trigonal calcium digermanide (CaGe₂) in P-3m1, #164, dilute Ga impurity | DFT (r2SCAN) | solution energy of Ga: -0.47 eV | enthalpy of solution of Ga at saturation: -0.12 eV | Ga-induced volume change per dopant atom: -0.9 Å³ | solution enthalpy difference (at saturation minus from the element): 0.35 eV
monoclinic ReGe₂ in C2/m, #12, dilute Ga impurity | DFT (LDA) | solution energy of Ga: 0.33 eV | enthalpy of solution of Ga at saturation: 0.54 eV | Ga-induced volume change per dopant atom: 0.2 Å³ | solution enthalpy difference (at saturation minus from the element): 0.21 eV
orthorhombic LaGe₃ in Cmcm, #63, dilute Ga impurity | DFT (r2SCAN) | solution energy of Ga: 0.07 eV | enthalpy of solution of Ga at saturation: 0.36 eV | Ga-induced volume change per dopant atom: 6.2 Å³ | solution enthalpy difference (at saturation minus from the element): 0.29 eV
TcGe2 in C2/m, dilute Ga solute | DFT (r2SCAN) | solution energy of Ga: 0.24 eV | enthalpy of solution of Ga at saturation: 0.41 eV | Ga-induced volume change per dopant atom: 0.1 Å³ | solution enthalpy difference (at saturation minus from the element): 0.17 eV